Simulation summary

At the LAK on r²SCAN geometries level, a Ga atom (bonded to 4 O at 1.84 to 1.90 Å) in amorphous Ga2O3 (a-Ga2O3) (quenched structure 5, no defects) (remark: such values missed their lab check; a learned potential made the glass) shows a quadrupole coupling C_Q of ⁷¹Ga of -21.3 MHz. According to LAK on r²SCAN geometries, a Ga atom (bonded to 4 O at 1.83 to 1.88 Å) in amorphous Ga-Zn oxide (Ga:Zn = 1:5) (defect-free, quenched sample 3) (remark: such values missed their lab check; a learned potential made the glass) has a quadrupole coupling C_Q of ⁷¹Ga of 15.7 MHz. According to HSE06 on r²SCAN geometries, a Ga atom (bonded to 5 O; 2.64 Å from the defect) at interstitial H (charge +1; as a hydroxyl; nearest metals Ga at 2.5 Å, Ga at 2.6 Å, Ga at 2.8 Å, Ga at 2.9 Å and In at 3.1 Å) in amorphous In-Ga oxide (In:Ga = 1:2) (remark: such values missed their lab check; a learned potential made the glass; includes a lasting rearrangement of the glass) has a quadrupole coupling C_Q of ⁷¹Ga of 15.9 MHz. According to HSE06 on r²SCAN geometries, a Ga atom (bonded to 4 O; 2.82 Å from the defect) at interstitial H (charge +1; as a hydroxyl; nearest metals Zn at 2.5 Å, Ga at 2.5 Å, Zn at 2.5 Å, Zn at 2.6 Å and Ga at 2.8 Å) in gallium zinc oxide (amorphous, 1 Ga per 1 Zn) (remark: such values missed their lab check; a learned potential made the glass; includes a lasting rearrangement of the glass) has a quadrupole coupling C_Q of ⁷¹Ga of 19.0 MHz. At the HSE06 on r²SCAN geometries level, a Ga atom (bonded to 4 O; to 5 O without the defect; 2.27 Å from the defect) at an O vacancy (charge 0; the missing O was bonded to 3 Ga; nearest metals Ga at 2.2 Å, Ga at 2.3 Å, Ga at 2.3 Å, Zn at 2.8 Å and Ga at 3.1 Å) in amorphous In-Ga-Zn oxide (In:Ga:Zn = 1:4:1) (remark: such values missed their lab check; a learned potential made the glass; includes a lasting rearrangement of the glass) shows a quadrupole coupling C_Q of ⁷¹Ga of 14.9 MHz. According to DFT-r2SCAN, a Ga atom (neighbours O at 1.80, 1.84 and 1.92 Å; H at 1.59 Å; nearest metal Ga at 2.79 Å; 1.59 Å from the defect) at an O vacancy holding one H (charge -1; as H on metal; the missing O was bonded to 1 In and 2 Ga; nearest metals Ga at 1.9 Å, In at 2.0 Å, Ga at 2.5 Å, Zn at 2.7 Å and In at 3.1 Å) in a-In–Ga–Zn–O with cation ratio In:Ga:Zn = 1:2:1 (remark: such values missed their lab check; a learned potential made the glass; metals trap two of the electrons, and in HSE06 such forms are almost never as stable as charge +1; includes a lasting rearrangement of the glass) has a quadrupole coupling C_Q of ⁷¹Ga of 22.1 MHz and a field-gradient asymmetry η of 0.50. According to HSE06 on r²SCAN geometries, a Ga atom (bonded to 4 O; 2.32 Å from the defect) at interstitial H (charge -1; as H on metal; nearest metals Ga at 1.7 Å, In at 1.8 Å, Ga at 2.3 Å, In at 2.8 Å and Ga at 3.6 Å) in amorphous In-Ga oxide (In:Ga = 1:5) (remark: such values missed their lab check; a learned potential made the glass; usually not the lowest form at this charge) has a quadrupole coupling C_Q of ⁷¹Ga of 23.9 MHz. According to LAK on r²SCAN geometries, a Ga atom (bonded to 4 O; to 6 O without the defect; 2.57 Å from the defect) at an O vacancy holding one H (charge +1; as H on metal; the missing O was bonded to 1 In, 2 Ga and 1 Zn; nearest metals Ga at 1.9 Å, In at 2.4 Å, Zn at 2.5 Å, Ga at 2.6 Å and Ga at 3.5 Å) in amorphous In-Ga-Zn oxide (In:Ga:Zn = 3:2:1) (remark: such values missed their lab check; a learned potential made the glass) has a quadrupole coupling C_Q of ⁷¹Ga of -20.1 MHz. At the DFT-r2SCAN level, a Ga atom (bonded to 4 O; to 5 O without the defect; 3.49 Å from the defect) at interstitial H (charge -1; as a hydroxyl; nearest metals Ga at 2.6 Å, In at 2.6 Å, In at 2.6 Å, Ga at 3.1 Å and In at 3.2 Å) in indium gallium oxide (amorphous, 1 In per 1 Ga) (remark: such values missed their lab check; a learned potential made the glass; it may ionize in a larger cell; metals trap two of the electrons, and in HSE06 such forms are almost never as stable as charge +1; includes a lasting rearrangement of the glass) shows a quadrupole coupling C_Q of ⁷¹Ga of -21.5 MHz and a field-gradient asymmetry η of 0.58. According to LAK on r²SCAN geometries, a Ga atom (bonded to 4 O; to 5 O without the defect; 2.19 Å from the defect) at an O vacancy (charge +2; the missing O was bonded to 3 Ga; nearest metals Ga at 2.0 Å, Ga at 2.2 Å, Ga at 2.2 Å, Ga at 3.1 Å and Ga at 3.6 Å) in gallium zinc oxide (amorphous, 5 Ga per 1 Zn) (remark: such values missed their lab check; a learned potential made the glass) has a quadrupole coupling C_Q of ⁷¹Ga of 22.1 MHz. At the HSE06 on r²SCAN geometries level, a Ga atom (bonded to 4 O; 3.43 Å from the defect) at interstitial H (charge -1; as a hydroxyl; nearest metals Ga at 2.4 Å, Ga at 2.6 Å, Zn at 2.6 Å, Zn at 2.8 Å and Zn at 3.0 Å) in amorphous Ga-Zn oxide (Ga:Zn = 1:2) (remark: such values missed their lab check; a learned potential made the glass; metals trap two of the electrons, and in HSE06 such forms are almost never as stable as charge +1) shows a quadrupole coupling C_Q of ⁷¹Ga of 19.6 MHz. At the LAK on r²SCAN geometries level, a Ga atom (bonded to 4 O at 1.80 to 1.91 Å) (the lower in coupling of 2 such) in amorphous In-Ga-Zn oxide (In:Ga:Zn = 2:3:1) (defect-free, quenched sample 4) (remark: such values missed their lab check; a learned potential made the glass) shows a quadrupole coupling C_Q of ⁷¹Ga of -16.6 MHz. At the DFT-r2SCAN level, a Ga atom (neighbours O at 1.90, 2.00, 2.03, 2.09 and 2.17 Å; H at 1.72 Å; nearest metal In at 2.93 Å; 1.72 Å from the defect) at interstitial H (charge -1; as H on metal; nearest metals Ga at 1.7 Å, Zn at 2.2 Å, In at 2.2 Å, Zn at 2.8 Å and In at 3.1 Å) in a-In–Ga–Zn–O with cation ratio In:Ga:Zn = 1:1:2 (remark: such values missed their lab check; a learned potential made the glass; usually not the lowest form at this charge; the sign means little, as η is near 1) shows a quadrupole coupling C_Q of ⁷¹Ga of 22.0 MHz and a field-gradient asymmetry η of 0.95. At the HSE06 on r²SCAN geometries level, a Ga atom (bonded to 4 O; 3.35 Å from the defect) at interstitial H (charge +1; as a hydroxyl; nearest metals Ga at 2.3 Å, Zn at 2.4 Å, Zn at 2.4 Å, Ga at 2.7 Å and Zn at 2.7 Å) in a-In–Ga–Zn–O with cation ratio In:Ga:Zn = 1:3:2 (remark: such values missed their lab check; a learned potential made the glass) shows a quadrupole coupling C_Q of ⁷¹Ga of 14.3 MHz. According to LAK on r²SCAN geometries, a Ga atom (bonded to 4 O; 3.59 Å from the defect) at an O vacancy holding two H (charge +2; as one H on metal and a hydroxyl; the missing O was bonded to 2 Ga and 1 Zn; nearest metals Ga at 1.8 Å, Ga at 1.9 Å, Zn at 3.2 Å, Ga at 3.4 Å and Ga at 3.5 Å) in amorphous Ga-Zn oxide (Ga:Zn = 2:1) (remark: such values missed their lab check; a learned potential made the glass) has a quadrupole coupling C_Q of ⁷¹Ga of 5.7 MHz. At the HSE06 on r²SCAN geometries level, a Ga atom (with a share of the trapped electrons; neighbours O at 1.84, 1.86 and 1.94 Å; nearest metal In at 2.58 Å; 1.94 Å from the defect) at an O vacancy holding one H (charge -1; as H on metal; the missing O was bonded to 2 In and 2 Ga; nearest metals In at 1.9 Å, Ga at 1.9 Å, Ga at 2.1 Å, In at 2.6 Å and Ga at 3.5 Å) in amorphous In-Ga oxide (In:Ga = 2:1) (remark: such values missed their lab check; a learned potential made the glass; metals trap two of the electrons, and in HSE06 such forms are almost never as stable as charge +1) shows a quadrupole coupling C_Q of ⁷¹Ga of 15.4 MHz and a field-gradient asymmetry η of 0.37.